Computed values

Calculations on TaNi5 (C2/m) with MACE-MPA-0 (machine-learned potential) yield a V/N of 12 Å3/atom.
Calculations on CsTlO2 (R-3m) with HSE06 yield a V/N of 18 Å3/atom.